## α-germanium(II) telluride in R3m, no. 160, (112̄0) slab, 4.2-Å-thick slab
PET-MAD-S 1.6 (machine-learned potential) results
surface energy: 0.21 J/m²

## Li3BN2 in P42/mnm
HSEsol results
calculated widest gap near the Fermi level: 4.644 eV
calculated gap between filled and empty levels: 4.644 eV